Within MS2, BiNb12Sb3 in Fm-3 (remark: doubtful: it includes the strain energy of another functional's geometry) is found to have an enthalpy of formation of -0.32 eV/atom.
Within r²SCAN, Pb3Sn5Ca4Eu2 in C2 is found to have an enthalpy of formation of -0.59 eV/atom.
Within BEEF-vdW, RuVNb4 in P4/mmm (remark: doubtful: it includes the strain energy of another functional's geometry) is found to have an enthalpy of formation of -0.12 eV/atom.
Within vdW-DF3-opt2, ordered Ba0.8Sr0.2Au in P4/mmm (remark: doubtful: it includes the strain energy of another functional's geometry) is found to have an enthalpy of formation of -0.75 eV/atom.
Within mBEEF, Al2CuPtRu2 in Cmmm (remark: doubtful: it includes the strain energy of another functional's geometry) is found to have an enthalpy of formation of -0.60 eV/atom.
MnGeSe4 in P2/m was studied in rVV10, where its enthalpy of formation equals -0.27 eV/atom.
Ga3In3PAs5 in Cm was studied in r²SCAN, where its enthalpy of formation equals -0.39 eV/atom.
SnPdSe4 in P2/m was studied in r2SCAN+rVV10 (remark: doubtful: it includes the strain energy of another functional's geometry), where its enthalpy of formation equals -0.39 eV/atom.
Within r²SCAN, FeNb2O6 in C2/m is found to have an enthalpy of formation of -2.54 eV/atom.
YB2C in Pbam was studied in r²SCAN, where its enthalpy of formation equals -0.65 eV/atom.
Within vdW-DF-cx, Al2Ga5N7 in Imm2 (remark: doubtful: it includes the strain energy of another functional's geometry) is found to have an enthalpy of formation of -0.90 eV/atom.
Within r²SCAN, PbFCl-type TbOCl is found to have an enthalpy of formation of -3.43 eV/atom. Measurements on TbOCl (P4/nmm) find a formation enthalpy of -985 kJ/mol (298 K).
ordered InTe0.5S0.5 in Ima2 was studied in HSE, where its enthalpy of formation equals -0.42 eV/atom.
Within SG4, GaAl2Ir3Sr3Ba3 in Cm is found to have an enthalpy of formation of -0.34 eV/atom.
BiKSeTe in R3m was studied in GAM, where its enthalpy of formation equals -0.60 eV/atom.
Within r2SCAN+rVV10, a free-standing 2D crystal of CrPO5 in P4/n (layer count 1) is found to have an enthalpy of formation of -2.08 eV/atom.